At the rev-vdW-DF2 level, Hf substituting for Pt in 1T-PtS2 [P-3m1] (1 in 9) shows an energy of substitution of -2.90 eV.

According to MACE-MPA-0 (machine-learned potential), a Ga dopant on a Zn site (GaZn) (site 5 of 6) in MgZn6Te7 [R3m, #160] (1 in 18) has an energy of substitution of 0.67 eV.

According to DFT-HSE06, a Pd dopant on a Si site (PdSi) in alpha-Ti3C2Si (1 in 8) has an energy of substitution of 0.56 eV.

At the DFT-PBEsol level, an Y dopant on a Sc site (YSc) in Sc2HfN2 [R-3m, #166] (1 in 14) shows an energy of substitution of 0.56 eV.

According to DFT-r2SCAN, a Sb dopant on a Fe site (SbFe) (15-fold site) in xifengite (Fe5Si3) (1 in 20) has an energy of substitution of 3.02 eV.

At the DFT-PBEsol level, a Zr dopant on a Hf site (ZrHf) (next to 6 Fe, 6 Hf and 2 Rh) in Hf6Fe5Rh [C2/m, #12] (1 in 12) shows an energy of substitution of 0.21 eV.

At the DFT-r2SCAN level, Ti substituting for Au in NbAu2 [P6/mmm] (1 in 18) (remark: doubtful) shows an energy of substitution of 0.44 eV.

According to DFT-HSE06, an Ir dopant on a Zr site (IrZr) in barium zirconate [I4/mcm, #140] (1 in 6) (remark: doubtful: it includes the strain energy of another functional's geometry) has an energy of substitution of 9.10 eV.

According to DFT-PBEsol, a Hf dopant on a Zr site (HfZr) (13-fold site) in Co2Zr3Si4 [C2/m, #12] (1 in 9) has an energy of substitution of 0.12 eV.

At the DFT-HSE06 level, a Bi dopant on a Sb site (BiSb) (site 2 of 2) in ordered GaAs0.75Sb0.25 [Cm, #8] (1 in 6) (remark: doubtful: it includes the strain energy of another functional's geometry) shows an energy of substitution of 0.69 eV.

At the DFT-HSE06 level, a Fe dopant on an Ir site (FeIr) in IrAg2Zn5 [C2/m, #12] (1 in 4) shows an energy of substitution of 1.09 eV.

According to r2SCAN+D3(BJ)+SOC, W substituting for Mo in V2Mo2Al3 [R-3m] (1 in 8) has an energy of substitution of 0.34 eV.